{"compound": "monoclinic hafnium oxide", "system": "Zr_{Hf}-O_{i} pair, charge -1, spin 1/2, about C1 symmetry", "method": "DD-PBE0 on HSE06 geometries", "remark": "this charge is never the stable one", "sum of Hf atomic spin populations [electrons]": -0.03, "sum of O atomic spin populations [electrons]": 1.04, "sum of Zr atomic spin populations [electrons]": 0.00}